Compound; Symmetry; System; Theory; Remark; Result
monoclinic GaF2; C2/c; conduction electrons; r²SCAN + SOC; -; "Seebeck coefficient S at T = 300 K and doping concentration 1e+18 cm⁻³ -422 μV/K; Seebeck coefficient S at T = 300 K and doping concentration 1e+19 cm⁻³ -230 μV/K; Seebeck coefficient S at T = 300 K and doping concentration 1e+20 cm⁻³ -78 μV/K"
hexagonal SnNaP; P63mc; conduction electrons; HSE06 + SOC; -; "Seebeck coefficient S at T = 300 K and doping concentration 1e+18 cm⁻³ -476 μV/K; Seebeck coefficient S at T = 300 K and doping concentration 1e+19 cm⁻³ -284 μV/K; Seebeck coefficient S at T = 300 K and doping concentration 1e+20 cm⁻³ -123 μV/K; Seebeck coefficient S at T = 300 K and doping concentration 1e+21 cm⁻³ -32 μV/K"
tetragonal Ca2As; I4/mmm; hole-type charge carriers; HSE06 + SOC; -; "Seebeck coefficient S at T = 300 K and doping concentration 1e+18 cm⁻³ 661 μV/K; Seebeck coefficient S at T = 300 K and doping concentration 1e+19 cm⁻³ 478 μV/K; Seebeck coefficient S at T = 300 K and doping concentration 1e+20 cm⁻³ 281 μV/K; Seebeck coefficient S at T = 300 K and doping concentration 1e+21 cm⁻³ 86 μV/K"
tetragonal SnHg2Se4; I-4; hole-type charge carriers; HSE06 + SOC; -; "Seebeck coefficient S at T = 300 K and doping concentration 1e+18 cm⁻³ 414 μV/K; Seebeck coefficient S at T = 300 K and doping concentration 1e+19 cm⁻³ 241 μV/K; Seebeck coefficient S at T = 300 K and doping concentration 1e+20 cm⁻³ 126 μV/K; Seebeck coefficient S at T = 300 K and doping concentration 1e+21 cm⁻³ 48 μV/K"
monoclinic SrTeSe2; Pm; conduction electrons; HSE06 + SOC; -; "Seebeck coefficient S at T = 300 K and doping concentration 1e+18 cm⁻³ -331 μV/K; Seebeck coefficient S at T = 300 K and doping concentration 1e+19 cm⁻³ -158 μV/K; Seebeck coefficient S at T = 300 K and doping concentration 1e+20 cm⁻³ -75 μV/K; Seebeck coefficient S at T = 300 K and doping concentration 1e+21 cm⁻³ -32 μV/K"
tetragonal MgEr2Ge2; P4/mbm; hole-type charge carriers; HSE06; -; "Seebeck coefficient S at T = 300 K and doping concentration 1e+18 cm⁻³ 1 μV/K; Seebeck coefficient S at T = 300 K and doping concentration 1e+19 cm⁻³ 1 μV/K; Seebeck coefficient S at T = 300 K and doping concentration 1e+20 cm⁻³ 1 μV/K; Seebeck coefficient S at T = 300 K and doping concentration 1e+21 cm⁻³ 0 μV/K"
rhombohedral Bi3O7As; R3m; hole-type charge carriers; HSE06 + SOC; -; "Seebeck coefficient S at T = 300 K and doping concentration 1e+18 cm⁻³ 709 μV/K; Seebeck coefficient S at T = 300 K and doping concentration 1e+19 cm⁻³ 510 μV/K; Seebeck coefficient S at T = 300 K and doping concentration 1e+20 cm⁻³ 313 μV/K; Seebeck coefficient S at T = 300 K and doping concentration 1e+21 cm⁻³ 125 μV/K"
cubic DyBa2SbO6; Fm-3m; conduction electrons; r²SCAN + SOC; -; "Seebeck coefficient S at T = 300 K and doping concentration 1e+18 cm⁻³ -376 μV/K; Seebeck coefficient S at T = 300 K and doping concentration 1e+19 cm⁻³ -188 μV/K; Seebeck coefficient S at T = 300 K and doping concentration 1e+20 cm⁻³ -62 μV/K; Seebeck coefficient S at T = 300 K and doping concentration 1e+21 cm⁻³ -37 μV/K"
CaAl2O4; P63; electrons; r²SCAN + SOC; -; "Seebeck coefficient S at T = 300 K and doping concentration 1e+18 cm⁻³ -390 μV/K; Seebeck coefficient S at T = 300 K and doping concentration 1e+19 cm⁻³ -201 μV/K; Seebeck coefficient S at T = 300 K and doping concentration 1e+20 cm⁻³ -61 μV/K"
rhombohedral yttrium sulfate (Y2(SO4)3); R-3c; conduction electrons; r²SCAN + SOC; The electrons are so heavy that they may hop rather than move in bands, which the calculation assumes; "Seebeck coefficient S at T = 300 K and doping concentration 1e+18 cm⁻³ -733 μV/K; Seebeck coefficient S at T = 300 K and doping concentration 1e+19 cm⁻³ -535 μV/K; Seebeck coefficient S at T = 300 K and doping concentration 1e+20 cm⁻³ -337 μV/K; Seebeck coefficient S at T = 300 K and doping concentration 1e+21 cm⁻³ -145 μV/K"
monoclinic Ga2TeSe2; Cc; conduction electrons; r²SCAN + SOC; -; "Seebeck coefficient S at T = 300 K and doping concentration 1e+18 cm⁻³ -402 μV/K; Seebeck coefficient S at T = 300 K and doping concentration 1e+19 cm⁻³ -218 μV/K; Seebeck coefficient S at T = 300 K and doping concentration 1e+20 cm⁻³ -86 μV/K; Seebeck coefficient S at T = 300 K and doping concentration 1e+21 cm⁻³ -62 μV/K"
monoclinic ZnGeP2O8; C2/m; hole-type charge carriers; r²SCAN + SOC; -; "Seebeck coefficient S at T = 300 K and doping concentration 1e+18 cm⁻³ 567 μV/K; Seebeck coefficient S at T = 300 K and doping concentration 1e+19 cm⁻³ 370 μV/K; Seebeck coefficient S at T = 300 K and doping concentration 1e+20 cm⁻³ 184 μV/K; Seebeck coefficient S at T = 300 K and doping concentration 1e+21 cm⁻³ 56 μV/K"
orthorhombic CuK2P; Cmcm; conduction electrons; r²SCAN + SOC; -; "Seebeck coefficient S at T = 300 K and doping concentration 1e+18 cm⁻³ -403 μV/K; Seebeck coefficient S at T = 300 K and doping concentration 1e+19 cm⁻³ -213 μV/K; Seebeck coefficient S at T = 300 K and doping concentration 1e+20 cm⁻³ -72 μV/K; Seebeck coefficient S at T = 300 K and doping concentration 1e+21 cm⁻³ -31 μV/K"
monoclinic InAsTe3; P21/m; conduction electrons; r²SCAN + SOC; The undoped crystal's own electrons and holes change the coefficient by 10 μV/K or more up to 10¹⁹ per cm³ at 300 K, up to 10²⁰ at 600 K and up to 10²⁰ at 900 K, and the second set's often at heavier doping and lower temperature too. Those values, of which some even have their sign reversed, hang on the overlap, and on giving electrons and holes the same relaxation time. r2SCAN can close a real gap. HSE06 gives these bands a gap of 0.09 eV; "Seebeck coefficient S at T = 300 K and doping concentration 1e+18 cm⁻³ 11 μV/K; Seebeck coefficient S at T = 300 K and doping concentration 1e+19 cm⁻³ -10 μV/K; Seebeck coefficient S at T = 300 K and doping concentration 1e+20 cm⁻³ -57 μV/K"
trigonal Ag2SrTe2; P-3m1; conduction electrons; HSE06 + SOC; -; "Seebeck coefficient S at T = 300 K and doping concentration 1e+18 cm⁻³ -246 μV/K; Seebeck coefficient S at T = 300 K and doping concentration 1e+19 cm⁻³ -89 μV/K; Seebeck coefficient S at T = 300 K and doping concentration 1e+20 cm⁻³ -25 μV/K"
La3Ga5SiO14; P3; electrons; HSE06 + SOC; -; "Seebeck coefficient S at T = 300 K and doping concentration 1e+18 cm⁻³ -380 μV/K; Seebeck coefficient S at T = 300 K and doping concentration 1e+19 cm⁻³ -192 μV/K; Seebeck coefficient S at T = 300 K and doping concentration 1e+20 cm⁻³ -56 μV/K"
PbTe2; Pa-3; holes; HSE06 + SOC; -; "Seebeck coefficient S at T = 300 K and doping concentration 1e+18 cm⁻³ 85 μV/K; Seebeck coefficient S at T = 300 K and doping concentration 1e+19 cm⁻³ 127 μV/K; Seebeck coefficient S at T = 300 K and doping concentration 1e+20 cm⁻³ 42 μV/K"
CaYCuTe3; P21/m; holes; r²SCAN + SOC; The undoped crystal's own electrons and holes change the coefficient by 10 μV/K or more up to 10¹⁸ per cm³ at 600 K and up to 10¹⁹ at 900 K, and the second set's often at heavier doping and lower temperature too. Those values, of which some even have their sign reversed, hang on the gap, and on giving electrons and holes the same relaxation time. r2SCAN usually makes a gap too narrow. HSE06 gives these bands a gap of 0.91 eV; "Seebeck coefficient S at T = 300 K and doping concentration 1e+18 cm⁻³ 476 μV/K; Seebeck coefficient S at T = 300 K and doping concentration 1e+19 cm⁻³ 284 μV/K; Seebeck coefficient S at T = 300 K and doping concentration 1e+20 cm⁻³ 126 μV/K; Seebeck coefficient S at T = 300 K and doping concentration 1e+21 cm⁻³ 23 μV/K"
hexagonal strontium aluminate; P63; hole-type charge carriers; r²SCAN + SOC; -; "Seebeck coefficient S at T = 300 K and doping concentration 1e+18 cm⁻³ 657 μV/K; Seebeck coefficient S at T = 300 K and doping concentration 1e+19 cm⁻³ 459 μV/K; Seebeck coefficient S at T = 300 K and doping concentration 1e+20 cm⁻³ 264 μV/K; Seebeck coefficient S at T = 300 K and doping concentration 1e+21 cm⁻³ 84 μV/K"
triclinic Mo2RuSe4; P-1; hole-type charge carriers; HSE06 + SOC; -; "Seebeck coefficient S at T = 300 K and doping concentration 1e+18 cm⁻³ 425 μV/K; Seebeck coefficient S at T = 300 K and doping concentration 1e+19 cm⁻³ 236 μV/K; Seebeck coefficient S at T = 300 K and doping concentration 1e+20 cm⁻³ 91 μV/K; Seebeck coefficient S at T = 300 K and doping concentration 1e+21 cm⁻³ 39 μV/K"
orthorhombic AuLa4LiO8; Cmmm; hole-type charge carriers; HSE06 + SOC; The holes are so heavy that they may hop rather than move in bands, which the calculation assumes; "Seebeck coefficient S at T = 300 K and doping concentration 1e+18 cm⁻³ 740 μV/K; Seebeck coefficient S at T = 300 K and doping concentration 1e+19 cm⁻³ 541 μV/K; Seebeck coefficient S at T = 300 K and doping concentration 1e+20 cm⁻³ 344 μV/K; Seebeck coefficient S at T = 300 K and doping concentration 1e+21 cm⁻³ 155 μV/K"
rhombohedral Sb2SiTe4; R-3m; hole-type charge carriers; r²SCAN + SOC; The undoped crystal's own electrons and holes change the coefficient by 10 μV/K or more up to 10¹⁸ per cm³ at 300 K, up to 10¹⁹ at 600 K and up to 10²⁰ at 900 K, and the second set's often at heavier doping and lower temperature too. Those values hang on the gap, and on giving electrons and holes the same relaxation time. r2SCAN usually makes a gap too narrow. HSE06 gives these bands a gap of 0.13 eV; "Seebeck coefficient S at T = 300 K and doping concentration 1e+18 cm⁻³ 146 μV/K; Seebeck coefficient S at T = 300 K and doping concentration 1e+19 cm⁻³ 223 μV/K; Seebeck coefficient S at T = 300 K and doping concentration 1e+20 cm⁻³ 123 μV/K; Seebeck coefficient S at T = 300 K and doping concentration 1e+21 cm⁻³ 36 μV/K"
NaCl-type praseodymium bismuthide; -; conduction electrons; HSE06; -; "Seebeck coefficient S at T = 300 K and doping concentration 1e+18 cm⁻³ -4 μV/K; Seebeck coefficient S at T = 300 K and doping concentration 1e+19 cm⁻³ -4 μV/K; Seebeck coefficient S at T = 300 K and doping concentration 1e+20 cm⁻³ -4 μV/K; Seebeck coefficient S at T = 300 K and doping concentration 1e+21 cm⁻³ -9 μV/K"
monoclinic AlCaLiN2; P21/c; hole-type charge carriers; HSE06 + SOC; -; "Seebeck coefficient S at T = 300 K and doping concentration 1e+18 cm⁻³ 650 μV/K; Seebeck coefficient S at T = 300 K and doping concentration 1e+19 cm⁻³ 452 μV/K; Seebeck coefficient S at T = 300 K and doping concentration 1e+20 cm⁻³ 262 μV/K; Seebeck coefficient S at T = 300 K and doping concentration 1e+21 cm⁻³ 114 μV/K"